Calculated properties

r2SCAN meta-GGA predicts that Li on Zn's site next to interstitial H in InGaZnO4 (P2/m) (Ga and Zn ordered in rows, charge 0) (remark: such values missed their lab check, which had only other elements) has an initial-state Ga 2p binding-energy shift from the perfect crystal (one atom 2.9 Å from the defect's centre) of 0.19 eV, an initial-state Zn 2p binding-energy shift from the perfect crystal (one atom 2.9 Å from the defect's centre) of 0.16 eV, an initial-state In 3d binding-energy shift from the perfect crystal (one atom 3.2 Å from the defect's centre) of 0.03 eV, an initial-state Ga 2p binding-energy shift from the perfect crystal (one atom 3.3 Å from the defect's centre) of 0.20 eV, an initial-state Ga 2p binding-energy shift from the perfect crystal (one atom 3.5 Å from the defect's centre) of -0.11 eV and an initial-state Zn 2p binding-energy shift from the perfect crystal (one atom 3.6 Å from the defect's centre) of -0.08 eV.

r2SCAN meta-GGA predicts that C on O's site next to N on O's site in β-Ga2O3 (C2/m) (charge +3, on the O site with 3 Ga at 1.84 to 1.94 Å) (remark: such values missed their lab check, which had only other elements) has an initial-state Ga 2p binding-energy shift from the perfect crystal (one atom 2.1 Å from the defect's centre) of 1.25 eV, an initial-state Ga 2p binding-energy shift from the perfect crystal (one atom 2.5 Å from the defect's centre) of 1.32 eV, an initial-state Ga 2p binding-energy shift from the perfect crystal (one atom 2.7 Å from the defect's centre, the lower in value of 2 sorts there) of 0.91 eV, an initial-state Ga 2p binding-energy shift from the perfect crystal (one atom 2.7 Å from the defect's centre, the higher in value of 2 sorts there) of 1.98 eV, an initial-state Ga 2p binding-energy shift from the perfect crystal (one atom 3.0 Å from the defect's centre) of 1.56 eV and an initial-state Ga 2p binding-energy shift from the perfect crystal (one atom 3.4 Å from the defect's centre) of 1.24 eV.

r2SCAN meta-GGA gives the boron–oxygen complex (B_Ga–O_N) in wurtzite gallium mononitride (defect charge of +1) (remark: such values missed their lab check, which had only other elements) an initial-state Ga 2p binding-energy shift from the perfect crystal (mean over 3 atoms 2.6 Å from the defect's centre) of 0.46 eV, an initial-state Ga 2p binding-energy shift from the perfect crystal (one atom 2.9 Å from the defect's centre) of 0.66 eV, an initial-state Ga 2p binding-energy shift from the perfect crystal (mean over 4 atoms 3.2 Å from the defect's centre) of 0.54 eV, an initial-state Ga 2p binding-energy shift from the perfect crystal (mean over 2 atoms 3.7 Å from the defect's centre) of 0.46 eV and an initial-state Ga 2p binding-energy shift from the perfect crystal (mean over 2 atoms 3.9 Å from the defect's centre) of 0.53 eV.

r2SCAN meta-GGA gives a vacancy of P in zinc-blende GaP (F-43m) (charge -1) (remark: such values missed their lab check, which had only other elements) an initial-state Ga 2p binding-energy shift from the perfect crystal (mean over 3 atoms 2.0 Å from the defect's centre, the lower in value of 2 sorts there) of 0.07 eV, an initial-state Ga 2p binding-energy shift from the perfect crystal (one atom 2.0 Å from the defect's centre, the higher in value of 2 sorts there) of 0.13 eV, an initial-state P 2p binding-energy shift from the perfect crystal (mean over 4 atoms 3.6 Å from the defect's centre) of -0.19 eV, an initial-state P 2p binding-energy shift from the perfect crystal (mean over 8 atoms 3.9 Å from the defect's centre) of -0.38 eV and an initial-state Ga 2p binding-energy shift from the perfect crystal (mean over 4 atoms 4.6 Å from the defect's centre) of -0.40 eV.

r2SCAN meta-GGA predicts that the vacancy–hydrogen complex (V_Ga–H_i) in CuAu-type In0.5Ga0.5As (q = -2, mostly random alloy modeled by alternating In/Ga (001) layers) (remark: such values missed their lab check, which had only other elements; one k-point can split like atoms by about 0.3 eV) has an initial-state Ga 2p binding-energy shift from the perfect crystal (one atom 3.7 Å from the defect's centre) of -0.40 eV, an initial-state In 3d binding-energy shift from the perfect crystal (mean over 2 atoms 3.7 Å from the defect's centre) of -0.31 eV, an initial-state In 3d binding-energy shift from the perfect crystal (mean over 2 atoms 4.0 Å from the defect's centre) of -0.51 eV, an initial-state Ga 2p binding-energy shift from the perfect crystal (mean over 2 atoms 4.2 Å from the defect's centre) of -0.62 eV, an initial-state In 3d binding-energy shift from the perfect crystal (mean over 2 atoms 4.2 Å from the defect's centre) of -0.53 eV and an initial-state In 3d binding-energy shift from the perfect crystal (mean over 2 atoms 4.6 Å from the defect's centre) of -0.53 eV.

r2SCAN meta-GGA gives the nitrogen–silicon complex (N_As–Si_As) in zinc-blende gallium monoarsenide (F-43m, No. 216) (defect charge of -1) (remark: such values missed their lab check, which had only other elements; one k-point can split like atoms by about 0.3 eV) an initial-state Ga 2p binding-energy shift from the perfect crystal (one atom 1.1 Å from the defect's centre) of -0.20 eV, an initial-state Ga 2p binding-energy shift from the perfect crystal (mean over 2 atoms 2.8 Å from the defect's centre) of 0.23 eV, an initial-state Ga 2p binding-energy shift from the perfect crystal (mean over 2 atoms 3.1 Å from the defect's centre) of -0.74 eV, an initial-state Ga 2p binding-energy shift from the perfect crystal (one atom 3.8 Å from the defect's centre) of 0.24 eV, an initial-state Ga 2p binding-energy shift from the perfect crystal (one atom 4.2 Å from the defect's centre, the lower in value of 2 sorts there) of -0.58 eV and an initial-state Ga 2p binding-energy shift from the perfect crystal (one atom 4.2 Å from the defect's centre, the higher in value of 2 sorts there) of -0.29 eV.